Calculated properties

## Lu₂CuFeO₅ (P-6m2, hexagonal)
r2SCAN+U results
spin-spiral stabilization energy relative to the most stable collinear configuration: 10.3 meV per magnetic atom
spin-spiral rotation angle per unit length: 724 ° per nm